When a (010)-oriented surface of ErMn2O5 [Pbam] (outermost layer Mn, subsurface O and, on the other side, outermost layer Er, subsurface 2 O) is calculated with r2SCAN+U, the average surface formation energy is 1.75 J m⁻², the depth of empty surface states below the conduction band minimum is 0.92 eV and the average isotropic surface stress (positive = tensile) is 0.6 N/m. When a (101)-oriented surface of CaMnIrGe2 [I-4m2] (outermost layer Mn, subsurface Ge and, on the other side, outermost layer Ca, subsurface Ir) is calculated with DFT (r2SCAN), the average surface formation energy is 1.28 J m⁻² and the average isotropic surface stress (positive = tensile) is 0.5 N/m. When the (001) surface of Y5ScMg4 [P4/mmm] (ending in Mg over Y, Mg, Y, Mg and Y and, on the other side, ending in Y over Sc) is calculated with DFT (r2SCAN), the average surface formation energy is 0.90 J m⁻² and the average isotropic surface stress (positive = tensile) is 1.0 N/m. When the (001) surface of Cr2VTe4 [C2/m] (ending in half a plane of Cr over Te) is calculated with DFT (r2SCAN), the average surface formation energy is 0.74 J m⁻² and the average isotropic surface stress (positive = tensile) is 0.2 N/m. When a (21-30)-oriented surface of hexagonal NdPO4 (outermost layer O (out of NdPO6), subsurface O, NdP (out of Nd2P2O2), O, 3 O (out of NdPO6), O, O, Nd2P2O (out of Nd2P2O2) and O and, on the other side, outermost layer O (out of Nd2P2O2), subsurface NdPO3 (out of NdPO6), O, NdPO2 (out of Nd2P2O2), O, NdPO5 (out of NdPO6) and O) is calculated with DFT (r2SCAN), the average surface formation energy is 0.70 J m⁻², the occupied surface-state energy relative to the VBM is 0.54 eV and the average isotropic surface stress (positive = tensile) is 1.4 N/m. When a (001)-oriented surface of VSn2 [Fddd] (outermost layer Sn, subsurface V and, on the other side, outermost layer 2 Sn, subsurface Sn and 2 V) is calculated with DFT (r2SCAN), the average surface formation energy is 0.84 J m⁻² and the average isotropic surface stress (positive = tensile) is 1.0 N/m. When the (110) surface of Ag2Al2SeS3 [C2] (ending in Ag over S and Ag and, on the other side, ending in S over Al) is calculated with DFT (r2SCAN), the average surface formation energy is 0.53 J m⁻², the occupied surface-state energy relative to the VBM is 0.30 eV and the average isotropic surface stress (positive = tensile) is -0.2 N/m. When a (110)-oriented surface of weberite Na2NiCrF7 (outermost layer a half layer of F, subsurface F and 2 F) is calculated with r2SCAN+U, the average surface formation energy is 0.71 J m⁻², the occupied surface-state energy relative to the VBM is 0.87 eV, the depth of empty surface states below the conduction band minimum is 1.35 eV and the average isotropic surface stress (positive = tensile) is 0.9 N/m.